HfZrTi2N4 (hafnium zirconium titanium nitride) (P2/m) by r2SCAN -> elastic tensor component C44 194 GPa, elastic tensor component C55 194 GPa, elastic tensor component C66 176 GPa, elastic tensor component C15 -34.5 GPa, elastic tensor component C25 35.1 GPa, elastic tensor component C35 7.5 GPa
La2FeRuSi4 (Amm2) by r2SCAN -> elastic tensor component C44 87.1 GPa, elastic tensor component C55 77.4 GPa, elastic tensor component C66 72.2 GPa
Y2RhAgAl4 intermetallic (Amm2) by r2SCAN -> elastic tensor component C11 145 GPa, elastic tensor component C12 89.0 GPa, elastic tensor component C13 39.9 GPa, elastic tensor component C22 174 GPa, elastic tensor component C23 71.7 GPa, elastic tensor component C33 136 GPa
Zn3Ga2Te6 (zinc gallium telluride) (C2) by r²SCAN+rVV10 -> elastic tensor component C44 33.3 GPa, elastic tensor component C55 21.3 GPa, elastic tensor component C66 30.2 GPa, elastic tensor component C15 7.0 GPa, elastic tensor component C25 2.6 GPa, elastic tensor component C35 -9.2 GPa
SrFe2O4 (strontium iron oxide) (P21/c) by r²SCAN+U -> elastic tensor component C44 32.8 GPa, elastic tensor component C55 28.9 GPa, elastic tensor component C66 28.4 GPa, elastic tensor component C15 -4.6 GPa, elastic tensor component C25 -3.0 GPa, elastic tensor component C35 -8.0 GPa
GeLiSe2 (P-1) by r2SCAN -> elastic tensor component C11 33.6 GPa, elastic tensor component C12 10.1 GPa, elastic tensor component C13 9.9 GPa, elastic tensor component C22 39.9 GPa, elastic tensor component C23 22.0 GPa, elastic tensor component C33 54.1 GPa
NiPdPtAl intermetallic (Pmmm) by r2SCAN -> elastic tensor component C44 116 GPa, elastic tensor component C55 121 GPa, elastic tensor component C66 120 GPa
Nb5In2 (C2/m) by r2SCAN -> elastic tensor component C44 84.8 GPa, elastic tensor component C55 53.9 GPa, elastic tensor component C66 79.8 GPa, elastic tensor component C15 5.8 GPa, elastic tensor component C25 8.5 GPa, elastic tensor component C35 -7.1 GPa
C20H24CuN2O4 (P-1) by r²SCAN+rVV10 -> elastic tensor component C11 29.8 GPa, elastic tensor component C12 17.4 GPa, elastic tensor component C13 13.7 GPa, elastic tensor component C22 31.5 GPa, elastic tensor component C23 9.4 GPa, elastic tensor component C33 32.3 GPa
C15H12O2S (P-1) by r²SCAN+rVV10 -> elastic tensor component C11 25.2 GPa, elastic tensor component C12 8.8 GPa, elastic tensor component C13 9.7 GPa, elastic tensor component C22 16.0 GPa, elastic tensor component C23 11.7 GPa, elastic tensor component C33 17.4 GPa
indium(III) bromide (C2/m) by r²SCAN+rVV10 -> elastic tensor component C44 5.7 GPa, elastic tensor component C55 5.7 GPa, elastic tensor component C66 12.4 GPa, elastic tensor component C15 0.8 GPa, elastic tensor component C25 -1.5 GPa, elastic tensor component C35 -0.3 GPa
TiMnCu4Zn2 intermetallic (P4/mmm) by r2SCAN -> elastic tensor component C11 247 GPa, elastic tensor component C12 36.4 GPa, elastic tensor component C13 114 GPa, elastic tensor component C33 169 GPa, elastic tensor component C44 96.1 GPa, elastic tensor component C66 11.2 GPa